compound & space group & system & functional & remark & result \\
\hline
NiPdGe & P4/nmm & r2SCAN structure & r2SCAN + spin-orbit coupling + Boltzmann transport with a constant mean free path & the same calculation in r2SCAN missed its lab check; the mean Hall coefficient's sign depends on the scattering that is assumed & ordinary weak-field Hall coefficient at 295 K (negative if electron-like) (field along a) -7.52 ×10⁻¹⁰ m³/C; ordinary weak-field Hall coefficient at 295 K (negative if electron-like) (field along c) -2.98 ×10⁻¹⁰ m³/C; ordinary weak-field Hall coefficient at 295 K (negative if electron-like) (averaged over directions) -6.01 ×10⁻¹⁰ m³/C \\
SrGaSn & P63/mmc, No. 194 & r2SCAN-optimized geometry & HSE06 + Boltzmann transport with a constant relaxation time & the same calculation in r2SCAN missed its lab check on Hall coefficients for a constant mean free path; so anisotropic that a polycrystal's value can lie far from the mean & ordinary weak-field Hall coefficient at 295 K (negative if electron-like) (field along a) -8.41 ×10⁻¹⁰ m³/C; ordinary weak-field Hall coefficient at 295 K (negative if electron-like) (field along c) 3.49 ×10⁻¹⁰ m³/C; ordinary weak-field Hall coefficient at 295 K (negative if electron-like) (averaged over directions) -4.45 ×10⁻¹⁰ m³/C \\
TaPd2 & Immm, No. 71 & r2SCAN-relaxed structure, a < b < c & HSE06 + Boltzmann transport with a constant relaxation time & the same calculation in r2SCAN missed its lab check on Hall coefficients for a constant mean free path; the mean Hall coefficient's sign depends on the scattering that is assumed; so anisotropic that a polycrystal's value can lie far from the mean & ordinary weak-field Hall coefficient at 295 K (negative if electron-like) (field along a) 0.529 ×10⁻¹⁰ m³/C; ordinary weak-field Hall coefficient at 295 K (negative if electron-like) (field along b) -1.03 ×10⁻¹⁰ m³/C; ordinary weak-field Hall coefficient at 295 K (negative if electron-like) (field along c) 0.766 ×10⁻¹⁰ m³/C; ordinary weak-field Hall coefficient at 295 K (negative if electron-like) (averaged over directions) 0.090 ×10⁻¹⁰ m³/C \\
antiperovskite Y3InC & - & r2SCAN-optimized geometry & PBEsol + Boltzmann transport with a constant relaxation time & the same calculation in r2SCAN missed its lab check on Hall coefficients for a constant mean free path; its Fermi surface is small, so slight doping could change this greatly & ordinary weak-field Hall coefficient at 295 K (negative if electron-like) -443 ×10⁻¹⁰ m³/C \\
YPtGe & Pnma, No. 62 & after r2SCAN structural relaxation, unit cell with b < a < c & r2SCAN + spin-orbit coupling + Boltzmann transport with a constant relaxation time & the same calculation in r2SCAN missed its lab check on Hall coefficients for a constant mean free path; a component's sign depends on the scattering that is assumed; so anisotropic that a polycrystal's value can lie far from the mean & ordinary weak-field Hall coefficient at 295 K (negative if electron-like) (field along a) 7.86 ×10⁻¹⁰ m³/C; ordinary weak-field Hall coefficient at 295 K (negative if electron-like) (field along b) 1.02 ×10⁻¹⁰ m³/C; ordinary weak-field Hall coefficient at 295 K (negative if electron-like) (field along c) 4.01 ×10⁻¹⁰ m³/C; ordinary weak-field Hall coefficient at 295 K (negative if electron-like) (averaged over directions) 4.30 ×10⁻¹⁰ m³/C \\
Ti2Sn3 & Cmce, No. 64 & structure optimized with r2SCAN, axes chosen so that b > c > a & LAK + Boltzmann transport with a constant relaxation time & the same calculation in r2SCAN missed its lab check on Hall coefficients for a constant mean free path; the mean Hall coefficient's sign depends on the scattering that is assumed; so anisotropic that a polycrystal's value can lie far from the mean & ordinary weak-field Hall coefficient at 295 K (negative if electron-like) (field along a) -2.57 ×10⁻¹⁰ m³/C; ordinary weak-field Hall coefficient at 295 K (negative if electron-like) (field along b) -2.25 ×10⁻¹⁰ m³/C; ordinary weak-field Hall coefficient at 295 K (negative if electron-like) (field along c) -14.3 ×10⁻¹⁰ m³/C; ordinary weak-field Hall coefficient at 295 K (negative if electron-like) (averaged over directions) -6.36 ×10⁻¹⁰ m³/C \\
rock-salt niobium carbide & - & - & PBEsol + Boltzmann transport with electron-phonon scattering & the same calculation in r2SCAN missed its lab check on Hall coefficients for a constant mean free path & ordinary weak-field Hall coefficient at 295 K (negative if electron-like) -0.545 ×10⁻¹⁰ m³/C; phonon-limited Hall mobility at 295 K 3.0 cm²/(V s) \\
SrNb4O6 & P4/mmm, No. 123 & r2SCAN-optimized geometry & HSE06 + Boltzmann transport with a constant mean free path & the same calculation in r2SCAN missed its lab check; the mean Hall coefficient's sign depends on the scattering that is assumed; so anisotropic that a polycrystal's value can lie far from the mean; numerically unsure, as it hardly conducts in one direction & ordinary weak-field Hall coefficient at 295 K (negative if electron-like) (field along a) -6.00 ×10⁻¹⁰ m³/C; ordinary weak-field Hall coefficient at 295 K (negative if electron-like) (field along c) -6.50 ×10⁻¹⁰ m³/C; ordinary weak-field Hall coefficient at 295 K (negative if electron-like) (averaged over directions) -6.16 ×10⁻¹⁰ m³/C \\
SrZn2Ge2 & I4/mmm, No. 139 & r2SCAN-optimized geometry & r2SCAN + spin-orbit coupling + Boltzmann transport with a constant mean free path & the same calculation in r2SCAN missed its lab check & ordinary weak-field Hall coefficient at 295 K (negative if electron-like) (field along a) 5.28 ×10⁻¹⁰ m³/C; ordinary weak-field Hall coefficient at 295 K (negative if electron-like) (field along c) 1.55 ×10⁻¹⁰ m³/C; ordinary weak-field Hall coefficient at 295 K (negative if electron-like) (averaged over directions) 4.04 ×10⁻¹⁰ m³/C \\
Pd7Ga3 & C2/m & r2SCAN structure, axes b < c < a & PBEsol + Boltzmann transport with a constant mean free path & the same calculation in r2SCAN missed its lab check; so anisotropic that a polycrystal's value can lie far from the mean & ordinary weak-field Hall coefficient at 295 K (negative if electron-like) (averaged over directions) 0.624 ×10⁻¹⁰ m³/C \\
Ba2Pd5Ge4 & Cmce & r2SCAN structure, axes c < a < b & r2SCAN + spin-orbit coupling + Boltzmann transport with a constant relaxation time & the same calculation in r2SCAN missed its lab check on Hall coefficients for a constant mean free path; so anisotropic that a polycrystal's value can lie far from the mean & ordinary weak-field Hall coefficient at 295 K (negative if electron-like) (field along a) -3.48 ×10⁻¹⁰ m³/C; ordinary weak-field Hall coefficient at 295 K (negative if electron-like) (field along b) 8.77 ×10⁻¹⁰ m³/C; ordinary weak-field Hall coefficient at 295 K (negative if electron-like) (field along c) 10.6 ×10⁻¹⁰ m³/C; ordinary weak-field Hall coefficient at 295 K (negative if electron-like) (averaged over directions) 5.31 ×10⁻¹⁰ m³/C \\
LiRhAl2 & Fm-3m & r2SCAN structure & PBEsol + Boltzmann transport with a constant relaxation time & the same calculation in r2SCAN missed its lab check on Hall coefficients for a constant mean free path & ordinary weak-field Hall coefficient at 295 K (negative if electron-like) 0.698 ×10⁻¹⁰ m³/C \\
Mo2As3 & C2/m, No. 12 & r2SCAN-optimized geometry with lattice parameters b < c < a & LAK + Boltzmann transport with a constant relaxation time & the same calculation in r2SCAN missed its lab check on Hall coefficients for a constant mean free path; a component's sign depends on the scattering that is assumed; so anisotropic that a polycrystal's value can lie far from the mean & ordinary weak-field Hall coefficient at 295 K (negative if electron-like) (averaged over directions) 8.21 ×10⁻¹⁰ m³/C \\
BiRe2O6 & C2/c, No. 15 & r2SCAN-optimized geometry with lattice parameters b < c < a & r2SCAN + Boltzmann transport with a constant relaxation time & this method missed its lab check on Hall coefficients for a constant mean free path; so anisotropic that a polycrystal's value can lie far from the mean & ordinary weak-field Hall coefficient at 295 K (negative if electron-like) (averaged over directions) -5.69 ×10⁻¹⁰ m³/C \\
Ta2Se8I & I422 & r2SCAN structure & r2SCAN + Boltzmann transport with a constant relaxation time & this method missed its lab check on Hall coefficients for a constant mean free path; without dispersion, so weakly bound layers or chains may lie too far apart; the mean Hall coefficient's sign depends on the scattering that is assumed; may not be converged; so anisotropic that a polycrystal's value can lie far from the mean; numerically unsure, as it hardly conducts in one direction & ordinary weak-field Hall coefficient at 295 K (negative if electron-like) (field along a) 26.0 ×10⁻¹⁰ m³/C; ordinary weak-field Hall coefficient at 295 K (negative if electron-like) (field along c) -167 ×10⁻¹⁰ m³/C; ordinary weak-field Hall coefficient at 295 K (negative if electron-like) (averaged over directions) -38.4 ×10⁻¹⁰ m³/C \\
Pd7P3 & R-3, No. 148 & r2SCAN-optimized geometry & r2SCAN + Boltzmann transport with a constant relaxation time & this method missed its lab check on Hall coefficients for a constant mean free path; the mean Hall coefficient's sign depends on the scattering that is assumed & ordinary weak-field Hall coefficient at 295 K (negative if electron-like) (field along a) -5.18 ×10⁻¹⁰ m³/C; ordinary weak-field Hall coefficient at 295 K (negative if electron-like) (field along c) -2.94 ×10⁻¹⁰ m³/C; ordinary weak-field Hall coefficient at 295 K (negative if electron-like) (averaged over directions) -4.43 ×10⁻¹⁰ m³/C \\
BaPt4Ge12 & Im-3, No. 204 & r2SCAN-optimized geometry & LAK + Boltzmann transport with a constant relaxation time & the same calculation in r2SCAN missed its lab check on Hall coefficients for a constant mean free path & ordinary weak-field Hall coefficient at 295 K (negative if electron-like) 3.60 ×10⁻¹⁰ m³/C \\
Cu7Cd4As & Pnnm, No. 58 & r2SCAN cell and atomic positions, with b > a > c & r2SCAN + spin-orbit coupling + Boltzmann transport with a constant mean free path & the same calculation in r2SCAN missed its lab check; a component's sign depends on the scattering that is assumed & ordinary weak-field Hall coefficient at 295 K (negative if electron-like) (field along a) 0.116 ×10⁻¹⁰ m³/C; ordinary weak-field Hall coefficient at 295 K (negative if electron-like) (field along b) -0.283 ×10⁻¹⁰ m³/C; ordinary weak-field Hall coefficient at 295 K (negative if electron-like) (field along c) 1.61 ×10⁻¹⁰ m³/C; ordinary weak-field Hall coefficient at 295 K (negative if electron-like) (averaged over directions) 0.481 ×10⁻¹⁰ m³/C \\
Ta6S & P-1, No. 2 & structure optimized with r2SCAN, axes chosen so that b > c > a & r2SCAN + spin-orbit coupling + Boltzmann transport with a constant mean free path & the same calculation in r2SCAN missed its lab check; the mean Hall coefficient's sign depends on the scattering that is assumed & ordinary weak-field Hall coefficient at 295 K (negative if electron-like) (averaged over directions) 4.47 ×10⁻¹⁰ m³/C \\
Cu3Sn & P63/mmc, No. 194 & r2SCAN-optimized geometry & PBEsol + Boltzmann transport with a constant relaxation time & the same calculation in r2SCAN missed its lab check on Hall coefficients for a constant mean free path & ordinary weak-field Hall coefficient at 295 K (negative if electron-like) (field along a) 1.09 ×10⁻¹⁰ m³/C; ordinary weak-field Hall coefficient at 295 K (negative if electron-like) (field along c) 0.845 ×10⁻¹⁰ m³/C; ordinary weak-field Hall coefficient at 295 K (negative if electron-like) (averaged over directions) 1.00 ×10⁻¹⁰ m³/C \\
Ca5Si3 & I4/mcm & r2SCAN structure & r2SCAN + Boltzmann transport with a constant relaxation time & this method missed its lab check on Hall coefficients for a constant mean free path; the structure isn't fully relaxed; the mean Hall coefficient's sign depends on the scattering that is assumed & ordinary weak-field Hall coefficient at 295 K (negative if electron-like) (field along a) -143 ×10⁻¹⁰ m³/C; ordinary weak-field Hall coefficient at 295 K (negative if electron-like) (field along c) -209 ×10⁻¹⁰ m³/C; ordinary weak-field Hall coefficient at 295 K (negative if electron-like) (averaged over directions) -165 ×10⁻¹⁰ m³/C \\
CaCu2P2 & I4/mmm, No. 139 & r2SCAN-optimized geometry & LAK + Boltzmann transport with a constant relaxation time & the same calculation in r2SCAN missed its lab check on Hall coefficients for a constant mean free path; the mean Hall coefficient's sign depends on the scattering that is assumed & ordinary weak-field Hall coefficient at 295 K (negative if electron-like) (field along a) 15.4 ×10⁻¹⁰ m³/C; ordinary weak-field Hall coefficient at 295 K (negative if electron-like) (field along c) -6.81 ×10⁻¹⁰ m³/C; ordinary weak-field Hall coefficient at 295 K (negative if electron-like) (averaged over directions) 8.00 ×10⁻¹⁰ m³/C \\
La3Ru8B6 & Fmmm, No. 69 & r2SCAN-relaxed structure, a < b < c & r2SCAN + Boltzmann transport with a constant relaxation time & this method missed its lab check on Hall coefficients for a constant mean free path; a component's sign depends on the scattering that is assumed & ordinary weak-field Hall coefficient at 295 K (negative if electron-like) (field along a) 1.57 ×10⁻¹⁰ m³/C; ordinary weak-field Hall coefficient at 295 K (negative if electron-like) (field along b) 2.23 ×10⁻¹⁰ m³/C; ordinary weak-field Hall coefficient at 295 K (negative if electron-like) (field along c) -2.08 ×10⁻¹⁰ m³/C; ordinary weak-field Hall coefficient at 295 K (negative if electron-like) (averaged over directions) 0.573 ×10⁻¹⁰ m³/C \\
eta2-CuAl & - & setting with b shortest and a longest & r2SCAN + Boltzmann transport with electron-phonon scattering & this method missed its lab check on Hall coefficients for a constant mean free path & ordinary weak-field Hall coefficient at 295 K (negative if electron-like) (averaged over directions) 0.746 ×10⁻¹⁰ m³/C; phonon-limited Hall mobility at 295 K (from the means over directions) 16 cm²/(V s) \\
ullmannite (nickel antimony sulfide) & - & r2SCAN-optimized geometry & r2SCAN + spin-orbit coupling + Boltzmann transport with a constant mean free path & the same calculation in r2SCAN missed its lab check; the mean Hall coefficient's sign depends on the scattering that is assumed; may not be converged & ordinary weak-field Hall coefficient at 295 K (negative if electron-like) 4.29 ×10⁻¹⁰ m³/C \\
CaAu & Cmcm, No. 63 & structure optimized with r2SCAN, axes chosen so that b > c > a & HSE06 + Boltzmann transport with a constant relaxation time & the same calculation in r2SCAN missed its lab check on Hall coefficients for a constant mean free path; a component's sign depends on the scattering that is assumed & ordinary weak-field Hall coefficient at 295 K (negative if electron-like) (field along a) -0.489 ×10⁻¹⁰ m³/C; ordinary weak-field Hall coefficient at 295 K (negative if electron-like) (field along b) -0.091 ×10⁻¹⁰ m³/C; ordinary weak-field Hall coefficient at 295 K (negative if electron-like) (field along c) 0.235 ×10⁻¹⁰ m³/C; ordinary weak-field Hall coefficient at 295 K (negative if electron-like) (averaged over directions) -0.115 ×10⁻¹⁰ m³/C \\
Ca5Ge3 & I4/mcm & r2SCAN structure & r2SCAN + Boltzmann transport with a constant mean free path & this method missed its lab check; the structure isn't fully relaxed; its Fermi surface is small, so slight doping could change this greatly; a component's sign depends on the scattering that is assumed; the bands' parts of the mean Hall coefficient nearly cancel, so unequal scattering could change even its sign & ordinary weak-field Hall coefficient at 295 K (negative if electron-like) (field along a) 31.2 ×10⁻¹⁰ m³/C; ordinary weak-field Hall coefficient at 295 K (negative if electron-like) (field along c) -93.9 ×10⁻¹⁰ m³/C; ordinary weak-field Hall coefficient at 295 K (negative if electron-like) (averaged over directions) -10.5 ×10⁻¹⁰ m³/C \\
Hf3Cu4Ge2 & P-62m & r2SCAN structure & PBEsol + Boltzmann transport with a constant mean free path & the same calculation in r2SCAN missed its lab check & ordinary weak-field Hall coefficient at 295 K (negative if electron-like) (field along a) -7.64 ×10⁻¹⁰ m³/C; ordinary weak-field Hall coefficient at 295 K (negative if electron-like) (field along c) -1.57 ×10⁻¹⁰ m³/C; ordinary weak-field Hall coefficient at 295 K (negative if electron-like) (averaged over directions) -5.62 ×10⁻¹⁰ m³/C \\
indium bismuthide & P4/nmm, No. 129 & r2SCAN-optimized geometry & r2SCAN + spin-orbit coupling + Boltzmann transport with a constant mean free path & the same calculation in r2SCAN missed its lab check; without dispersion, so weakly bound layers or chains may lie too far apart; the mean Hall coefficient's sign depends on the scattering that is assumed & ordinary weak-field Hall coefficient at 295 K (negative if electron-like) (field along a) 117 ×10⁻¹⁰ m³/C; ordinary weak-field Hall coefficient at 295 K (negative if electron-like) (field along c) 25.7 ×10⁻¹⁰ m³/C; ordinary weak-field Hall coefficient at 295 K (negative if electron-like) (averaged over directions) 86.9 ×10⁻¹⁰ m³/C \\
SrNi2As2 & I4/mmm, No. 139 & r2SCAN-optimized geometry & LAK + Boltzmann transport with a constant mean free path & the same calculation in r2SCAN missed its lab check; so anisotropic that a polycrystal's value can lie far from the mean & ordinary weak-field Hall coefficient at 295 K (negative if electron-like) (field along a) 0.208 ×10⁻¹⁰ m³/C; ordinary weak-field Hall coefficient at 295 K (negative if electron-like) (field along c) -0.210 ×10⁻¹⁰ m³/C; ordinary weak-field Hall coefficient at 295 K (negative if electron-like) (averaged over directions) 0.069 ×10⁻¹⁰ m³/C \\
C15 HfNi2 & - & r2SCAN-optimized geometry & r2SCAN + spin-orbit coupling + Boltzmann transport with a constant relaxation time & the same calculation in r2SCAN missed its lab check on Hall coefficients for a constant mean free path; the mean Hall coefficient's sign depends on the scattering that is assumed & ordinary weak-field Hall coefficient at 295 K (negative if electron-like) 3.40 ×10⁻¹⁰ m³/C \\
Th3P4-type La3Te4 & - & r2SCAN-optimized geometry & PBEsol + Boltzmann transport with a constant relaxation time & the same calculation in r2SCAN missed its lab check on Hall coefficients for a constant mean free path; without dispersion, so weakly bound layers or chains may lie too far apart & ordinary weak-field Hall coefficient at 295 K (negative if electron-like) -15.8 ×10⁻¹⁰ m³/C \\